Ga₂PSb (112̄0) (No. 156), d_slab = 10.2 Å | HSE06 hybrid DFT (remark: doubtful: it includes the strain energy of another functional's geometry) | surface energy: 0.39 J/m2
NaYCo4O8 (F-43m), Mn substituting for Co, 1 in 8 | HSE06 hybrid DFT (remark: doubtful) | theoretical widest gap near the Fermi level: 1.944 eV
La₂MoO₆ (No. 142) | HSE06 hybrid DFT (remark: doubtful: it includes the strain energy of another functional's geometry) | energy of formation: -3.06 eV/atom
InSn3 (I4/mmm), (100) surface, 4.7 Å film | HISS (remark: doubtful: it includes the strain energy of another functional's geometry) | surface energy: 0.29 J/m2
Mg₂CdZnO₄ (No. 65) | r2SCAN meta-GGA (remark: doubtful) | hole mass (harmonic mean over directions): 0.706 m_e
Mg₉Si₅ (No. 176), Co incorporated on the Mg sublattice (Co_Mg) (4-fold site), substituted fraction x = 1/18 | TM (remark: doubtful: it includes the strain energy of another functional's geometry) | substitution energy: 0.76 eV
InGeTe (R-3m), sheet, 1 layer | HSE12 | theoretical band gap: 1.00 eV
ZrCoNiZn (110) (No. 216), d_slab = 8.5 Å | GGA-PBEsol | work function: 4.08 eV
L12 Mn3Sb (Pm-3m), (111) surface, 6.5 Å film | rev-vdW-DF2 | work function: 4.37 eV
Hf4CuZn (P4/mmm), (110) surface, 6.7 Å film | GGA-PBEsol | work function: 4.14 eV
TaIr₈ (100) (No. 139), d_slab = 8.2 Å | r2SCAN meta-GGA | density of states within about 0.2 eV of the Fermi level: 1.117 states/eV per atom
CoPt₃Ni₂ (100) (No. 12), d_slab = 12.9 Å | rev-vdW-DF2 | work function: 5.50 eV